We ran r²SCAN on Co occupying Al sites at the coincidence-lattice interface of Al<sub>3</sub>Sc(111) against Ti-terminated TiN(111) (0.87 nm² of interface per solute atom, surface cell ratio 1:4, relative rotation 0°, residual TiN strain -3.4% / -3.4%) (remark: not checked against measurements; an idealized interface, with no sites tried inside the TiN) and found that its E<sub>seg</sub> at the most stable segregation site, relative to a substitutional site in bulk Al<sub>3</sub>Sc (negative if bound) is 0.16 eV.
When Ti substituting for Al at the coincidence interface of Al3Sc(111) with two sheets of graphene (one solute atom per 0.87 nm², matched at 3:16 surface cells, rotated by 30°, graphene strained by 1.8% and 1.8%) is calculated with r2SCAN+rVV10 (remark: not checked against measurements; an idealized interface, with no sites tried inside the graphene), the E<sub>seg</sub> at the most stable segregation site, relative to a substitutional site in bulk Al<sub>3</sub>Sc (negative if bound) is 0.02 eV.
We ran r²SCAN on substitutional Ru on the Sc sublattice at the Al<sub>3</sub>Sc(111)/N-terminated wurtzite AlN(000-1) coincidence interface (Sc-site substitutional solute 3.2 Å off the interface plane, 1 solute per 1.16 nm², 4:13 surface-cell ratio, 13.9° in-plane rotation, AlN under 3.2% and 3.2% strain) (remark: not checked against measurements; an idealized interface, with no sites tried inside the AlN) and found that its segregation energy from substitutional solution in the Al<sub>3</sub>Sc bulk (negative when the solute is bound) is -0.45 eV.